Computed values

Formula  Space group  Case  Functional  Remark  Result
magnesium cluster containing 6 atoms, supported on silver(111)  -  unreacted with the surface  PBEsol  the same calculation in r2SCAN+rVV10 missed its lab check  energy of the heaped or upright form less the flat-lying form 0.24 eV
hydroxylated ZnO(10-10) (wurtzite) with 3.0 terminal OH, 3.0 bridging OH and 3.0 H<sub>2</sub>O per square nanometre  -  reaction O-H* + AlCl3 → O-AlCl2* + HCl (first ligand exchange), surface cell area 1.34 nm²  transition-state theory on HSE06-D3(BJ)//r²SCAN+rVV10  r2SCAN+rVV10 missed its lab check on barriers; other bonds change too; the products lie above the transition state  log10 of the rate constant of crossing the barrier in s⁻¹ (from an intermediate, 100 °C) 3.8; log10 of the rate constant of crossing the barrier in s⁻¹ (from an intermediate, 200 °C) 5.8; log10 of the rate constant of crossing the barrier in s⁻¹ (from an intermediate, 300 °C) 7.2; log10 of the rate constant of crossing the barrier in s⁻¹ (from an intermediate, 400 °C) 8.2
Si(110) with a monolayer of F (one on each outermost Si atom)  -  etch step F2(g) → F (on the site's own Si and its neighbour Si) + F (on the site's own Si), with the surface's Si-Si (the named bond) parted (the first reaction of F2 near the Si-Si chain bond of (*Si)(*SiF)SiF2; once the site has reacted with 1 F2), 1.25 nm² supercell  HSE06-D3(BJ)//r²SCAN+rVV10  not checked against measurements  adsorption energy before reaction (negative if bound) -0.06 eV; reaction energy (from the separated reactants to the product) -6.91 eV
near-interface Si dangling-bond defect backed by one Si and two O in SiO<sub>2</sub> on Si(001) (model 2)  -  0.9 Å into the amorphous SiO2 from interface 1, total charge 0, reaction: Si-F + H2O → Si-OH + HF  HSE06  one path at one site in one model; not checked against measurements  energy of the initial state relative to the neutral passivated site alone and H2O in the gas -0.08 eV; energy of the transition state relative to the neutral passivated site alone and H2O in the gas 1.34 eV
hafnium boride HfB<sub>2</sub>  P6/mmm  Rh interstitial migration  r2SCAN  not checked against measurements  migration barrier (within the (001) plane) 3.02 eV; upper bound on the migration barrier (in all three dimensions) 3.64 eV; energy of the true interstitial above the lowest form, where it takes a host atom's site 2.68 eV; migration barrier as a true interstitial, never resting on a host atom's site 0.33 eV
amorphous indium zinc oxide with an atomic In:Zn ratio of 1:3  -  O atom (bonded to 1 In and 2 Zn; to 2 In and 1 Zn without the defect; 3.67 Å from the defect) at interstitial H (charge -1; as a hydroxyl; nearest metals In at 2.5 Å, Zn at 2.5 Å, Zn at 2.6 Å, Zn at 2.6 Å and Zn at 2.7 Å)  LAK on r²SCAN geometries  such values missed their lab check; a learned potential made the glass; it may ionize in a larger cell; metals trap two of the electrons, and in HSE06 such forms are almost never as stable as charge +1; includes a lasting rearrangement of the glass  quadrupole coupling C_Q of ¹⁷O -4.64 MHz
amorphous indium zinc oxide with an atomic In:Zn ratio of 2:1  -  In atom (bonded to 5 O; 3.96 Å from the defect) at interstitial H (charge -1; as H on metal; nearest metals Zn at 1.6 Å, Zn at 1.8 Å, Zn at 2.9 Å, In at 2.9 Å and In at 3.1 Å)  r2SCAN  not checked against measurements; a learned potential made the glass; usually not the lowest form at this charge; without the cell's charged background, about 0.2 eV higher per unit of positive charge; with the core hole its sign may differ  initial-state In 1s binding-energy shift (relative to its element's mean in the defect-free film) 0.39 eV; initial-state In 1s binding-energy shift (relative to the same atom without the defect) -0.06 eV
gas-phase dissociative ionization e⁻ + VCl3(OtBu) → VCl2(OtBu) + Cl⁺ + 2 e⁻  -  -  ωB97M-V//ωB97X-D3(BJ)  not checked against measurements  thermochemical threshold energy at 0 K 15.96 eV
clean Cu<sub>2</sub>O(111)  -  Si atom (in ClH2Si; bonded to 2 H and Cl, and to O of the surface) of reacted SiH2Cl2 (split into ClH2Si (on Cu and O) and Cl (on Cu)), areal coverage of 0.81 per square nanometer  r²SCAN ΔSCF on r²SCAN+rVV10 geometries  not checked against measurements; another termination may be more stable; the surface is metastable, as it has a lower form; includes a rearrangement of the slab; other products may be lower  initial-state part of the Si 2p3/2 shift (relative to Si bonded to 2 H and 2 Cl in gaseous SiH2Cl2) 0.45 eV
Ru  P63/mmc  W-H pair (W on Ru's site and interstitial H), 96-site supercell, 3.57 Å apart, sharing 2 host neighbours, H beside 6 Ru  r2SCAN  not checked against measurements  binding energy (positive if they attract) 0.020 eV
solid Co(C17H23)2 (C17H23 has SMILES CC(C)(C)c1c[c-](C(C)(C)C)c2ccccc12)  -  crystalline molecular solid, P21/c symmetry, primitive-cell Z = 4  rev-vdW-DF2  -  mean Co-C bond length 2.160 Å; shortest intermolecular C-H contact 2.58 Å; shortest intermolecular H-H contact 2.20 Å; shortest intermolecular C-C contact 3.57 Å
a single Ru adatom on two layers of pseudomorphic Co on Rh(111)  -  -  PBEsol  it's partly embedded in the top layer; functionals disagree on its spin; the added element's arrangement is assumed  energy change on exchange with a surface atom -0.232 eV
the gas-phase ion-pair formation e⁻ + W(NtBu)2(NMe2)2 → W(NtBu)2(NMe2)⁻ + NMe2⁺ (rearranged) + e⁻  -  -  PBE0-D3(BJ)//ωB97X-D3(BJ)  not checked against measurements  thermochemical threshold energy at 0 K 8.42 eV
aqueous cleavage of the Ge-O bond of Ge(GeH3)(OH)2-OGeH3 (a cluster model of germanium's native oxide) by acid hydrolysis with H3O⁺  -  3 additional explicit water molecules, 1 M etchant, associative mechanism  ωB97M-V/SMD//B3LYP-D4  this method missed its lab check; probably too high, as the hydronium must stay beside the bond  Gibbs energy of the reactant complex relative to the separated reactants (25 °C) 17.3 kJ/mol; Gibbs energy of the first transition state relative to the separated reactants (Ge-O forms and H transfer, 25 °C) 37.6 kJ/mol; Gibbs energy of the intermediate relative to the separated reactants (adduct, 25 °C) 36.1 kJ/mol; Gibbs energy of the second transition state relative to the separated reactants (Ge-O breaks and H transfer, 25 °C) 41.6 kJ/mol; Gibbs energy of the product complex relative to the separated reactants (25 °C) 34.8 kJ/mol
amorphous In-Ga-Zn-O (In:Ga:Zn = 2:1:1)  -  O atom (bonded to 2 In and 1 Ga; 3.47 Å from the defect) at an O vacancy with one H 2.1 Å away (charge -1; as H on metal; the missing O was bonded to 2 In and 1 Ga; the metals nearest to the vacant site are Ga at 1.5 Å, In at 1.7 Å, In at 2.3 Å, Ga at 3.8 Å and In at 3.9 Å)  LAK on r²SCAN geometries  such values missed their lab check; a learned potential made the glass; metals trap two of the electrons, and in HSE06 such forms are almost never as stable as charge +1  quadrupole coupling C_Q of ¹⁷O 4.96 MHz
Si-doped cubic BN (F-43m) with 1.56% of the N sites substituted (1.3×10²¹ cm⁻³)  -  neutral dopants in a periodic supercell, lattice constants fixed at the undoped r2SCAN values, 3m site symmetry, without SOC  HSE06 on r²SCAN geometries  not checked against measurements; another form is close in energy, and other methods may prefer it  calculated mean energy of the lowest minority-spin impurity band in the gap (above the valence band edge) 1.74 eV; calculated bottom of the lowest minority-spin impurity band in the gap (above the valence band edge) 1.51 eV; calculated top of the lowest minority-spin impurity band in the gap (above the valence band edge) 1.97 eV; filling of the lowest minority-spin impurity band in the gap 100 %; share on Si of the lowest minority-spin impurity band in the gap 27 %; share on Si's neighbors of the lowest minority-spin impurity band in the gap 33 %
RuAl intermetallic  Pm-3m  vacancy-mediated Re diffusion, occupying the Al lattice site, associated with a missing Al atom  optB86b-vdW on r²SCAN geometries  the same calculation in r2SCAN missed its lab check; the vacancy wasn't relaxed in its final electronic state  activation energy of diffusion at a fixed vacancy concentration 4.34 eV
H:Si<sub>0.5</sub>Ge<sub>0.5</sub>(100)-2×1 with both atoms of every dimer singly H-terminated  -  band of the C-H stretch of CH2 bonded to C and N (the higher in wavenumber of 2 such; 2 modes per cell) at the reacting site after the step Si-H* + Hf(NEtMe)4 → Si-Hf(NEtMe)3* + HNEtMe, 1.2 nm² supercell  r²SCAN+rVV10  one random arrangement of the alloy; the product may have lower forms  mean length of the stretching bonds 1.096 Å; Cartesian force constant between the bond's two atoms (along the bond) 28.8 eV/Å²
SiH<sub>2</sub>Cl<sub>2</sub> on the Co/Si-terminated (100) surface of CoSi at an initial PF<sub>3</sub> coverage of 4.3 nm⁻²  -  1.17 nm² surface supercell  r²SCAN+rVV10//rev-vdW-DF2  the same calculation in rev-vdW-DF2 missed its lab check on clean surfaces; an adsorbed state may be short-lived; it may split as it lands; the slab's lower magnetic state isn't used  change in adsorption energy from the clean surface (positive if weaker) 0.73 eV
CdF<sub>2</sub> surface with (111) orientation  -  ligand transfer F* + AlCl(CH3)2 → Cl* + AlF(CH3)2, which hands Cl to a top Cd atom (originally bonded to 7 F), surface unit cell of 1.50 nm²  ωB97M-V//r²SCAN+rVV10  not checked against measurements  energy of the most strongly bound state found (relative to the separated reactants) -2.90 eV; reaction energy (from the most strongly bound state found to the separated products) 1.92 eV
amorphous In-Ga oxide (In:Ga = 1:5)  -  O atom (neighbours Ga at 1.84 Å (which has 4 O), Ga at 1.89 Å (4 O), Ga at 1.95 Å (5 O); 2.71 Å from the defect) at an O vacancy (charge 0; the missing O was bonded to 3 Ga; nearest metals Ga at 1.5 Å, Ga at 1.8 Å, Ga at 2.4 Å, Ga at 2.9 Å and In at 3.6 Å)  LAK on r²SCAN geometries  such values missed their lab check; a learned potential made the glass  quadrupole coupling C_Q of ¹⁷O 5.92 MHz; field-gradient asymmetry η 0.38
hafnium nitride HfN  Fm-3m  Os dopant on a N site, chemical potentials bounded by the elemental phases or spontaneous vacancy formation, competing compounds not considered  PBEsol on r²SCAN geometries  not checked against measurements  solution energy (Hf-rich, Os from bulk Os) 5.36 eV; solution energy (N-rich, Os from bulk Os) 7.26 eV
zinc-blende InP  F-43m  Si dopant on an In site adjacent to H at an interstitial site, charge +1, spin 1/2, about C3v symmetry, nucleus: Si with 1 H at 1.75 Å and 3 P at 2.27 Å, part of the defect, 3.33 Å from the atom with the most spin  HSE06  this charge is never the stable one; the isotropic part lacks core polarization  principal ²⁹Si hyperfine value (smallest in size) -337 MHz; principal ²⁹Si hyperfine value (middle in size) -337 MHz; principal ²⁹Si hyperfine value (largest in size) -471 MHz
amorphous indium gallium oxide with an atomic In:Ga ratio of 1:1  -  O atom (bonded to 1 In and 2 Ga; 2.77 Å from the defect) at an O vacancy holding one H (charge -1; as H on metal; the missing O was bonded to 1 In and 2 Ga; nearest metals Ga at 2.0 Å, Ga at 2.2 Å, In at 2.3 Å, In at 2.8 Å and In at 3.5 Å)  LAK on r²SCAN geometries  such values missed their lab check; a learned potential made the glass; metals trap two of the electrons, and in HSE06 such forms are almost never as stable as charge +1; includes a lasting rearrangement of the glass  quadrupole coupling C_Q of ¹⁷O -4.95 MHz
substitutional K at the Σ7 (321)[-111] symmetric tilt grain boundary in fcc Au  -  one K atom per 0.32 nm² of GB area, tension normal to the GB at 0 K, lateral lattice parameters fixed, 44-site bicrystal, minimum width 5.1 Å, GB spacing 12 Å  r2SCAN  not checked against measurements; the boundary with K gave way in part first, so it may depend much on the loading steps  change in the ideal tensile strength from the clean boundary's -31.8 %
prereaction complex for the ligand exchange SiHCl(CH<sub>3</sub>)<sub>2</sub>(g) + Al(CH<sub>3</sub>)<sub>3</sub>(g) → SiH(CH<sub>3</sub>)<sub>3</sub>(g) + Al(CH<sub>3</sub>)<sub>2</sub>Cl(g)  -  spin singlet  PW6B95-D3(BJ)//ωB97X-D3(BJ)  not checked against measurements  enthalpy at 298 K relative to the separated reactants -34.8 kJ/mol
Al(CH3CH(CH2)CH3)2Cp adsorbed on Al-terminated D023-ZrAl3(110)  -  -  optB88-vdW//rev-vdW-DF2  the same calculation in rev-vdW-DF2 missed its lab check on binding energies; some starts fell apart, so it may be short-lived  harmonic free energy of adsorption at 10 Pa (200 °C) 0.05 eV; harmonic free energy of adsorption at 10 Pa (300 °C) 0.35 eV; harmonic free energy of adsorption at 10 Pa (400 °C) 0.65 eV
reaction Cu(hfac)(vtms)(g) + 1/2 HCOOH(g) → Cu(s) + Hhfac(g) + vtms(g) + 1/2 CO2(g)  -  Hhfac: hexafluoroacetylacetone (enol), hfac: hexafluoroacetylacetonate, vtms: vinyltrimethylsilane, SiC5H12  optB88-vdW//rev-vdW-DF2  this method missed its lab check, putting depositions too far uphill  electronic reaction energy 0.06 eV; reaction free energy with each gas at 1 bar (200 °C) -0.81 eV; reaction free energy with each gas at 1 bar (300 °C) -0.98 eV; reaction free energy with each gas at 1 bar (400 °C) -1.15 eV
3C-SiC  F-43m  P on Si's site next to interstitial H, 3C polytype, charge +1, spin 1/2, about C3v symmetry, nucleus: C with 1 H at 1.09 Å and 3 Si at 1.86 Å, 2.82 Å from the atom with the most spin  HSE06  this charge is never the stable one  principal ¹³C hyperfine value (smallest in size) 32.8 MHz; principal ¹³C hyperfine value (middle in size) 32.8 MHz; principal ¹³C hyperfine value (largest in size) 51.5 MHz; core-polarization part of the isotropic ¹³C hyperfine coupling -6.15 MHz
bare TiSi<sub>2</sub> (001) substrate (C54 phase)  -  I atom (bonded to Ti, and to Ti of the surface; one of 4 alike) of intact adsorbed TiI4, areal coverage of 0.64 per square nanometer  r²SCAN ΔSCF on r²SCAN+rVV10 geometries  not checked against measurements; the thin slab distorts; the surface is metastable, as it has a lower form; partly dissociated, with a bond stretched by over 18%  core-level I 3d5/2 binding-energy shift (relative to I bonded to Ti in gaseous titanium tetraiodide, after adding the adsorbate-free surface's work function) -2.83 eV; initial-state part of the I 3d5/2 shift (relative to I bonded to Ti in gaseous titanium tetraiodide, after adding the adsorbate-free surface's work function) -0.84 eV; final-state (screening) part of the I 3d5/2 shift (relative to I bonded to Ti in gaseous titanium tetraiodide, after adding the adsorbate-free surface's work function) -1.99 eV
F-precovered Mo(110) (10.7 F per nm²) with adsorbed MoO<sub>2</sub>F<sub>2</sub>  -  1.12 nm² surface supercell  rev-vdW-DF2  this method missed its lab check on clean surfaces; the layer rearranges into a higher form than its reference, and a lower one may exist; the layer has a lower arrangement that the search missed  adsorption energy (negative if bound) -3.07 eV
amorphous In-Ga-Zn-O (In:Ga:Zn = 5:1:6)  -  In atom (with a share of the trapped electrons; neighbours O at 2.15, 2.17, 2.18, 2.22 and 2.29 Å; nearest metal In at 2.94 Å; 1.89 Å from the defect) at an O vacancy with one H 2.5 Å away (charge -1; as H on metal; the missing O was bonded to 2 In and 2 Zn; the metals nearest to the vacant site are In at 1.6 Å, In at 1.9 Å, In at 2.5 Å, Zn at 2.5 Å and Zn at 2.8 Å)  r2SCAN  a learned potential made the glass; it may ionize in a larger cell; metals trap two of the electrons, and in HSE06 such forms are almost never as stable as charge +1; includes a lasting rearrangement of the glass  gain of s electrons in the atom's sphere (relative to the same atom without the defect) 0.06